DFT (PBEsol) gives the (010) surface of Y2FeNiGe4 (Amm2) (10.2 Å film) (remark: doubtful: the cells may differ in a second way, such as a distortion that only some of them made, so their differences needn't come from the stated change) a surface energy of 1.38 J/m2.
PET-OMat-S (machine-learned potential) gives a neutral gallium antisite on the indium site (GaIn) (next to 2 As and 2 Sb) in In2Ga3AsSb4 (No. 44) (relative to the pure elements, supercell of 30 atoms) a formation energy of -0.06 eV.